Calculated properties

MgZrAu (P63/mmc) | r2SCAN | L* value 77 | CIELAB a* 4 | CIELAB b* (+ yellow, − blue) 0.00 | C* value in CIELAB color space 4
AgCs₆Br₅ (C2/m, no. 12) | r²SCAN+rVV10 | electron band mass 1.50 m_e
Al₄Ag₇Mg (P-3m1, no. 164) | r2SCAN | maximum ρλ over the transport axes 14.1 ×10⁻¹⁶ Ω m²
V₃MgCs₂F₁₂ (C2/m, no. 12) | HSE06 | size of the largest magnetic moment inside any vanadium atomic sphere 1.90 μ_B
AgC₄NH₃I (P-1, no. 2) | r²SCAN+rVV10 | mean Bader charge on silver atoms 0.39 e | mean Bader charge on carbon atoms 0.26 e | mean Bader charge on nitrogen atoms -1.30 e | mean Bader charge on hydrogen atoms 0.09 e | mean Bader charge on iodine atoms -0.42 e
RhAu5Zn8 (I-4) | r2SCAN | mean Bader charge on rhodium atoms -0.64 e | mean Bader charge on gold atoms -0.70 e | mean Bader charge on zinc atoms 0.52 e
Ge₂SiSe₆ (C2/c, no. 15) | r²SCAN+rVV10 shifted to the HSE06 gap | theoretical E_onset − E_g 0.27 eV | E_onset (direct absorption, α = 10/μm) 2.67 eV | direct contribution to the absorption coefficient at 589 nm 0.097 per μm | photovoltaic efficiency limit of a 0.5 μm film from direct optical transitions 15.5 %
Cs3NaIrO6 (R-3c) | r2SCAN | m_e* in the ab plane 6.1 m_e | electron effective mass m_e* along the c direction 5.7 m_e
DyPdTl (P-62m) | r2SCAN | formation energy -0.7 eV/atom
Er₂SiO₄Se (Pbcm, no. 57) | r2SCAN | average volume of erbium atoms by Bader partitioning 13.1 Å^3 | average volume of silicon atoms by Bader partitioning 2.7 Å^3 | average volume of oxygen atoms by Bader partitioning 12.8 Å^3 | average volume of selenium atoms by Bader partitioning 29.1 Å^3
Cs3AuTe2 (R-3c) | r²SCAN+rVV10 shifted to the HSE06 gap | static refractive index n(0) 2.04 | electronic contribution to the dielectric constant 4.14 | index of refraction at 589 nm 2.17 | long-wavelength Δn 0.345 | birefringence at 589 nm 0.460 | Abbe number V_d 9.3
CuNi₂P₂O₈ (P2₁/c, no. 14) | r²SCAN+U | electric field gradient V_zz at Cu -12.9 ×10²¹ V/m² | (V_xx − V_yy)/V_zz at the Cu site 0.09 | size of the Cu NMR quadrupolar coupling C_Q 68.6 MHz | highest pure quadrupole resonance frequency of copper 34.3 MHz | electric field gradient V_zz at Ni 5.42 ×10²¹ V/m² | (V_xx − V_yy)/V_zz at the Ni site 0.35
CrO₅P (Cc, no. 9) | r²SCAN+U | m_e* (DOS) 23 m_e | effective density of states in the conduction band at room temperature 2.8e+21 cm⁻³ | splitting between the lowest CB and the next like-spin CB 0.00 eV | hole effective mass m_h* 4.2 m_e | DOS effective mass m*_DOS (holes) 3.8 m_e | effective density of states for holes at room temperature 1.9e+20 cm⁻³
MoMnN₂ (P6₃/mmc, no. 194) | HSE06 | theoretical E_g^dir 1.74 eV
Eu2IBr3 (P63mc) | r²SCAN+rVV10 shifted to the HSE06 gap | E_onset (direct absorption, α = 1/μm) 3.25 eV | theoretical E_onset − E_g 0.11 eV | E_onset (direct absorption, α = 10/μm) 3.59 eV | direct contribution to the absorption coefficient at 589 nm 0.00 per μm | photovoltaic efficiency limit of a 0.5 μm film from direct optical transitions 2.4 %
TiV2Mo (Immm) | r2SCAN | stiffness matrix element C11 277 GPa | stiffness matrix element C12 120 GPa | stiffness matrix element C13 100 GPa | stiffness matrix element C22 247 GPa | stiffness matrix element C23 137 GPa | stiffness matrix element C33 237 GPa
CuY₄S₂ (Cmcm, no. 63) | r2SCAN | shear modulus of elasticity 42.7 GPa | elastic modulus (E) 108 GPa | Poisson's ratio 0.26 | density ρ 4.84 g/cm3 | bulk modulus 76.0 GPa | universal anisotropy 0.32
Co₃ZrHf₂ (Cmmm, no. 65) | r2SCAN | Hf–Co nearest-neighbor distance 2.73 Å | Zr–Co nearest-neighbor distance 2.76 Å
Ni₃Co₈ (C2/m, no. 12) | r2SCAN | formation energy 0.0 eV/atom
CoFe₆Mn (R-3m, no. 166) | r2SCAN | net magnetic moment μ 2.7 μ_B/atom
Pd5Bi2 (Cccm) | r2SCAN | N(E_F) 0.49 per eV per atom
InAuMg (P-62m, no. 189) | r2SCAN | hyperbolic window width 0.00 eV | average interband ε₂ between 800 and 2500 nm 53
Ir₂Ba₃O₇ (I4/mmm, no. 139) | r2SCAN | Ir–O nearest-neighbor distance 2.01 Å | Ba–O nearest-neighbor distance 2.69 Å
GaPd₄Sc₃ (P4/mmm, no. 123) | r2SCAN | Pd–Ga nearest-neighbor distance 2.78 Å | Sc–Pd nearest-neighbor distance 2.78 Å
YRhSn2 (Cmcm) | r2SCAN | stiffness matrix element C11 176 GPa | stiffness matrix element C12 60.1 GPa | stiffness matrix element C13 105 GPa | stiffness matrix element C22 135 GPa | stiffness matrix element C23 68.4 GPa | stiffness matrix element C33 135 GPa
Zn₃Au₂Sr (C2/m, no. 12) | r2SCAN | Au–Zn nearest-neighbor distance 2.57 Å | d_NN(Zn–Zn) 2.58 Å | Sr–Zn nearest-neighbor distance 3.31 Å
C₁₀H₂₂Cl₂N₂O₄ (P-1, no. 2) | r²SCAN+rVV10 | bulk modulus B_0 13 GPa
In₄Te₃ (tetraindium tritelluride) (Pnnm, no. 58) | r²SCAN + spin-orbit coupling | spin-splitting energy ΔE (VB) 0.00 meV | α (VB spin splitting) 0.00 eV Å | conduction-band spin splitting 0.00 meV | spin-splitting coefficient α for conduction electrons 0.00 eV Å
In₅LaSr₄ (P4/mmm, no. 123) | r2SCAN | free-carrier plasma frequency 4.45 eV | root-mean-square Fermi velocity 7.37 ×10⁵ m/s | resistivity–mean free path product (ρλ) 18.9 ×10⁻¹⁶ Ω m² | lowest plasma frequency ω_p 3.95 eV | Drude plasma energy (maximum over directions) 4.68 eV | ρ × λ (best axis) 16.9 ×10⁻¹⁶ Ω m²
La2MgAu3Sn4 (P-4m2) | r2SCAN | imaginary part of the interband dielectric function at 0.5 eV 31 | imaginary part of the interband dielectric function at 0.75 eV 33 | imaginary part of the interband dielectric function at 1 eV 26 | imaginary part of the interband dielectric function at 1.25 eV 26 | imaginary part of the interband dielectric function at 1.5 eV 23 | imaginary part of the interband dielectric function at 2 eV 22
NiSc₂Y (Pnma, no. 62) | r2SCAN | stiffness matrix element C44 20.5 GPa | stiffness matrix element C55 32.5 GPa | stiffness matrix element C66 27.0 GPa
GaCaSrSi (Amm2, no. 38) | r2SCAN | optical dielectric constant (real part, 633 nm) 7.9 | imaginary part of the dielectric constant at a wavelength of 633 nm 18